Task: estimate the r2SCAN meta-GGA result for Ru3Ir in Pmm2.
Answer: cell volume per atom 13.7 Å3/atom